Computed values

GeTe<sub>2</sub> (Pbcn); optB86b-vdW (remark: doubtful: it includes the strain energy of another functional's geometry); E<sub>form</sub>: 0.05 eV atom⁻¹
Si<sub>4</sub>CGe<sub>3</sub> (Amm2); SevenNet-0 (machine-learned potential); E<sub>form</sub>: 0.21 eV atom⁻¹
YAlSi (P-6m2); hybrid DFT (HSE06) (remark: doubtful: it includes the strain energy of another functional's geometry); E<sub>form</sub>: -0.68 eV atom⁻¹
Zr4Te4SSe3 (Cm); TM (remark: doubtful: it includes the strain energy of another functional's geometry); E<sub>form</sub>: -1.18 eV atom⁻¹
Al<sub>4</sub>AsP<sub>3</sub> (Amm2); DFT (PBEsol); E<sub>form</sub>: -0.54 eV atom⁻¹
Au<sub>2</sub>HgGeTe<sub>4</sub> (I-42m); DFT (LDA); E<sub>form</sub>: -0.04 eV atom⁻¹
K<sub>2</sub>Li<sub>2</sub>SrP<sub>2</sub> (R-3m); revTPSS (remark: doubtful: it includes the strain energy of another functional's geometry); E<sub>form</sub>: -0.66 eV atom⁻¹
GaAlAsSb (P3m1); r²SCAN+D4; E<sub>form</sub>: -0.35 eV atom⁻¹
Li<sub>4</sub>CuBr<sub>5</sub> (R3m); r²SCAN+D4; E<sub>form</sub>: -1.59 eV atom⁻¹
BaLi<sub>2</sub>AgZn (I4mm); AM05; E<sub>form</sub>: -0.09 eV atom⁻¹
Ag<sub>2</sub>HgSiSe<sub>2</sub>Te<sub>2</sub> (Fmm2); DFT (LDA); E<sub>form</sub>: -0.11 eV atom⁻¹
Ca3SnF2 (Cmcm); DFT (PBEsol); E<sub>form</sub>: -2.31 eV atom⁻¹
Ba2Ag2Cd2S5 (C2/m); PET-OMAD-S+D3(BJ) (machine-learned potential); E<sub>form</sub>: -1.12 eV atom⁻¹
Zn<sub>2</sub>SiO<sub>4</sub> (I-42d); hybrid DFT (HSE06); E<sub>form</sub>: -2.15 eV atom⁻¹; vs lab value: Zn2SiO4 (R-3): formation enthalpy -1644 kJ/mol
Sb<sub>2</sub>O<sub>2</sub>S (P2<sub>1</sub>/m); r²SCAN+D4; E<sub>form</sub>: -0.97 eV atom⁻¹
CoPd2Al3 (P-3m1); vdW-DF2; E<sub>form</sub>: -0.65 eV atom⁻¹
GaMg<sub>2</sub>Ge (R3m); DFT (r2SCAN); E<sub>form</sub>: 0.04 eV atom⁻¹
MgZn<sub>3</sub>O<sub>4</sub> (P-4m2); r²SCAN+D3(BJ) (remark: doubtful: it includes the strain energy of another functional's geometry); E<sub>form</sub>: -1.95 eV atom⁻¹
orthorhombic Ag₂ZnGeS₂Se₂ (Fmm2); hybrid DFT (HSE06); E<sub>form</sub>: -0.43 eV atom⁻¹
MgLaAuP<sub>2</sub> (P3m1); DFT (r2SCAN); E<sub>form</sub>: -1.07 eV atom⁻¹
ZrW<sub>2</sub>MoSi<sub>8</sub> (Pmmm); DFT (LDA) (remark: doubtful: it includes the strain energy of another functional's geometry); E<sub>form</sub>: -0.45 eV atom⁻¹
Mo<sub>3</sub>S<sub>3</sub>Se<sub>2</sub>Te (Cm); optB88-vdW (remark: doubtful: it includes the strain energy of another functional's geometry); E<sub>form</sub>: -0.77 eV atom⁻¹
Cd<sub>3</sub>Hg<sub>2</sub>S<sub>4</sub>Te (R3m); PET-MAD-S 1.6 (machine-learned potential); E<sub>form</sub>: -0.54 eV atom⁻¹
Ag2GeMoN4 (I-4); DFT (r2SCAN) (remark: doubtful: two programs disagree under PBEsol); E<sub>form</sub>: 0.08 eV atom⁻¹